Al3GaP4 (P-43m, No. 215) / GGA-PBEsol / V/N 20.4 Å3/atom